DFT results

| formula | space group | method | result |
|---|---|---|---|
| ScSbSe3 | R3m | r2SCAN+D4 | net magnetic moment μ 0.00 μB per atom |
| Eu2PI | R-3m | r2SCAN+U, with Eu²⁺ and U = 5 eV | band gap calculated using r²SCAN+U with explicit 4f electrons 0.70 eV |